compound	case	functional	remark	adsorption energy relative to that on the clean surface (positive = destabilized) [eV]
CH3CH(CH3)OH adsorbed on Mo(110) precovered with 4.5 N(CH3)2 per nm²	1.12 nm² cell	rev-vdW-DF2	this method missed its lab check on clean surfaces; it binds differently on the clean surface	0.70